DFT results

Formula; Space group; System; Theory; Remark; Result
gaseous AlCl3(PH3); -; name: trichloro(phosphine)aluminium; binary-encounter-Bethe (BEB) theory on Hartree-Fock orbitals with an ωB97M-V threshold; not checked against measurements; "maximum total electron ionization cross section σ_max 16.3 Å²; energy of the electron-impact ionisation cross-section maximum 67 eV"
atomistic model 2 of a layer of SiO₂ on top of Si₃N₄; -; "Si dangling bond (backed by three N) (charge +1; 2.0 Å into the amorphous Si3N4 from the interface; nearest its centre are Si at 0.0 Å, N at 1.7 Å and N at 1.7 Å) in a stack"; PBEsol on HSE06 geometries; "atoms' shifts narrowly missed their lab check; one small model of the interface"; "defect-induced initial-state ΔEB(Si 2p) for one atom at a distance of 0.0 Å from the defect center 2.11 eV; initial-state N 1s core-level shift (CLS) in binding energy due to the defect for a single atom at 1.7 Å from its centre (3rd highest in value of 3 inequivalent sites there) 1.05 eV; defect-induced initial-state N 1s binding-energy shift for one atom 1.7 Å from the defect center (2nd highest value among 3 site types at that distance) 1.11 eV; defect-induced N 1s BE shift without final-state effects (one atom 1.7 Å from the defect center, maximum signed value of the 3 site types there) 1.24 eV; defect-induced initial-state ΔEB(O 1s) for one atom at a distance of 1.8 Å from the defect center 2.28 eV; defect-induced initial-state ΔEB(Si 2p) for one atom at a distance of 2.4 Å from the defect center 1.08 eV"
ferroelectric orthorhombic hafnium oxide; -; pair made of Si at the Hf position and the H interstitial (Si_Hf–Hᵢ), C1-symmetric defect with net charge +1; RPBE at r²SCAN's lattice; -; "bond length r(H–O) in the defect centre 0.992 angstrom; H···O distance from the defect H atom to the nearest acceptor it points toward 1.726 angstrom; ⟨d(Si–O)⟩ over 5 O neighbors of the defect Si 1.830 angstrom"
the gas-phase dissociation PH3 → PH2 + H; -; -; PBE0-D3(BJ)//ωB97X-D3(BJ); not checked against measurements; bond dissociation energy (BDE) at 0 K 3.36 eV
MgO bulk; Fm-3m; etch reaction MgO(s) + 2 HCl(g) + TMEDA(g) → MgCl2(TMEDA)(g) + H2O(g) (TMEDA = tetramethylethylenediamine); RPBE//r²SCAN+rVV10; only r2SCAN+rVV10 has a lab check's verdict; overall reaction energy, normalised to the number of atoms removed -1.08 eV
the gas-phase dissociative electron attachment e⁻ + InCl2(NMe2) → InCl(NMe2)⁻ + Cl; -; -; PBE0-D3(BJ)//ωB97X-D3(BJ); not checked against measurements; thermodynamic threshold energy at 0 K 1.20 eV
the gas-phase dissociative ionization e⁻ + BO → B⁺ + O + 2 e⁻; -; -; CCSD(T)//ωB97X-D3(BJ); not checked against measurements; thermodynamic threshold energy at 0 K 16.43 eV
pair of neutral S and Fe atoms in vacuum; -; lowest-energy electronic solution found, vs. two non-interacting atoms; scalar-relativistic Hartree-Fock; not checked against measurements; "interatomic potential energy U(r) at r = 0.5 Å 828.2 eV; interatomic potential energy U(r) at r = 0.6 Å 482.2 eV; interatomic potential energy U(r) at r = 0.7 Å 284.7 eV; interatomic potential energy U(r) at r = 0.8 Å 165.4 eV; interatomic potential energy U(r) at r = 0.9 Å 99.93 eV; interatomic potential energy U(r) at r = 1 Å 63.61 eV"
β-silicon nitride; -; Hg at the Si position (Hg_Si), total magnetic moment 1 μB for q = -3 and 0 μB for q = -4; HISS; "it has rearranged away from the named sites; one charge is never the lowest (negative U); an unsure charge correction; this method missed its lab check"; "trap level Et − Ev (3-/4-) 5.55 eV; trap depth Ec − Et (3-/4-) 1.07 eV"
gas-phase reaction Y(iBu)3 → Y(iBu)2 + iBu; -; -; CCSD(T)//PBE0-D3(BJ); not checked against measurements; bond dissociation enthalpy, ΔH_298 298.8 kJ mol⁻¹
4H-SiC; P63mc; O on C's site next to a vacancy of C, 4H polytype, charge +1, spin 1/2, on the hexagonal site of C and the quasi-cubic site of C, about Cs symmetry, nucleus: C with 4 Si at 1.86 to 1.90 Å, 1.89 Å from the atom with the most spin, mean of 2 alike; HSE06; -; "isotropic ¹³C hyperfine coupling constant 6.80 MHz; anisotropic ¹³C HFC A_aniso (A∥ = A_iso + 2A_aniso) 1.93 MHz; spin density integrated over the atom's Voronoi cell 0.018 electrons; PAW-sphere s spin population of the atom 0.001 electrons; atomic p spin population ρp (PAW sphere) 0.008 electrons"
AlN:Mg,Zr (12.5 and 12.5 cat%, respectively), layered hexagonal structure with the layers fixed flat; -; zero stress, one Al₃₆Mg₆Zr₆N₄₈ special quasirandom structure (SQS); r²SCAN+rVV10; -; "Al effective coordination number 4.5; mean interatomic distance from Al to its bonded neighbors 1.956 angstrom; Zr effective coordination number 4.7; mean interatomic distance from Zr to its bonded neighbors 2.095 angstrom; Mg effective coordination number 4.8; mean interatomic distance from Mg to its bonded neighbors 2.098 angstrom"
BaAg₂As₂; I4/mmm, no. 139; r²SCAN geometry; HSE06 + Boltzmann transport with a constant mean free path; "the same calculation in r2SCAN missed its lab check; the mean Hall coefficient's sign depends on the scattering that is assumed"; "ordinary RH at 295 K (H ∥ a, low-field limit, negative if electron-like) -8.10 ×10⁻¹⁰ m³/C; normal Hall coefficient at 295 K in a weak magnetic field parallel to c (negative for n-type conduction) -9.90 ×10⁻¹⁰ m³/C; direction-averaged initial slope dρ_H/dB of the ordinary Hall resistivity at 295 K (negative if electron-like) -8.70 ×10⁻¹⁰ m³/C"
OH-terminated α-cristobalite SiO₂(101) bearing 4.9 single Si–OH groups per square nanometer; -; "O atom (in C13H17HfO; bonded to C and Hf; accepting 2 H bonds from O) of the adsorbed product of the step O-H* + Hf(MeCp)2Me(OMe) → O-Hf(MeCp)2(OMe)* + CH4, surface concentration Γ = 0.61 nm⁻²"; PBEsol ΔSCF on r²SCAN+rVV10 geometries; "its lab check passed, but had no case like this; the product may have lower forms"; "O 1s XPS binding energy referred to the vacuum level of the surface before adsorption and calibrated to a single measured peak 537.24 eV; oxygen 1s core-electron binding energy shift (ΔCEBE) from the same level in the substrate -0.71 eV"
In-Ga-O in the amorphous phase (In:Ga at. ratio 3:1); -; "Ga atom (bonded to 4 O; 3.54 Å from the defect) at an O vacancy (charge 0; the missing O was bonded to 3 In and 1 Ga; nearest metals In at 1.9 Å, In at 2.2 Å, In at 2.5 Å, Ga at 3.1 Å and Ga at 3.5 Å)"; HSE06 on r²SCAN geometries; "such values missed their lab check; a learned potential made the glass; it may ionize in a larger cell; includes a lasting rearrangement of the glass"; ⁷¹Ga quadrupole coupling constant (C_Q) 17.9 MHz
Mo(110) without adsorbates; -; one impact of a neutral 25 eV Cl atom, incident along the normal, on a line that passes 0.87 Å from Mo at the top and 0.84 Å from Mo 2.1 Å below the top, slab at 0 K; r²SCAN molecular dynamics; one trajectory, not a mean; "maximum penetration depth of Cl below the topmost surface atom (negative if above it) -0.85 angstrom; minimum projectile–Mo distance along the trajectory 1.52 angstrom; largest recoil energy imparted to any one molybdenum atom of the target 10.75 eV"